formula & system & method & remark & threshold defect concentration (lowering the lattice thermal conductivity at 300 K by 10%) [cm⁻³] & threshold defect concentration (lowering the lattice thermal conductivity at 300 K by 50%) [cm⁻³] \\
\hline
4H-SiC & interstitial manganese (Mn_i), 4H polytype, +1 charge state, free-carrier scattering neglected, directionally averaged & PBEsol (partly with r²SCAN force constants) + T-matrix and Boltzmann transport & the same calculation in r2SCAN missed its lab check on dopants that give free carriers; the defect's scattering is probably a little low & 7.1e+18 & 9.8e+19 \\